Simulation summary

When La_{Ca} in Ca5Si2O8(CO3) (space group P2_1/c) (Wyck. 4e, frac. coords [0.04, 0.06, 0.26]) is calculated with r²SCAN with HSE06 band edges, the ZPL energy for hole capture by the -1 charge state is 4.67 eV, the relaxation energy E_rel (hole capture, initial charge -1) is 1.94 eV, the mean phonon energy Eph for capture of a hole by the -1 charge state is 90 meV, the lower bound on the electron–phonon coupling strength (Huang–Rhys S) for hole capture at defect charge -1 is 21.5, the classical hole capture barrier (q = -1) is 0.96 eV and the free-to-bound emission peak (radiative hole capture, initial q = -1) is 2.73 eV.

When Cl on O's site next to interstitial H in alpha-Al2O3 (space group R-3c) is calculated with r2SCAN, the charge-state transition level (0/2+) referenced to the VBM is 4.33 eV.

When Al_{Mg} in CaMg2N2 (space group P-3m1) is calculated with r²SCAN with HSE06 band edges, the charge-state transition level (0/1+) referenced to the VBM is 3.24 eV and the charge-state transition level (0/1+) under the CBM is 0.02 eV.

We ran r2SCAN on the (0001) surface plane of Zr3Cu4Si2 (space group P-62m) (outermost layer Cu3Si2, subsurface Zr3Cu and, on the other side, outermost layer Zr3Cu, subsurface Cu3Si2) and found that its mean surface energy γ is 2.39 J/m² and its mean tensile surface stress τ (in-plane average) is 1.4 N/m.

We ran r²SCAN+rVV10 on MgWO3(TeO3) (space group R3) and found that its E_hull is 114 meV atom⁻¹, its cohesive energy is 5.37 eV/atom, its ρ is 5.76 g/cc and its ΔEf with SOC is -2.044 eV/atom.

When Zr_{Er} in Er2HfS5 (space group Pnma) (at the chemical potential limit most favorable to the defect) is calculated with r²SCAN with HSE06 band edges (remark: further charges may be stable), the defect formation energy with EF halfway between the VBM and CBM is 0.02 eV.

We ran HSE06 on In_{Cd} in AgCdInS3 (space group Cm) and found that its charge-state transition level (0/1+) referenced to the VBM is 1.23 eV and its charge-state transition level (0/1+) under the CBM is 0.02 eV.

When LuGa2 (space group Imma) is calculated with r2SCAN, the first-neighbor distance r(Ga–Ga) is 2.54 Å and the distance between the nearest lutetium and gallium atoms is 3.01 Å.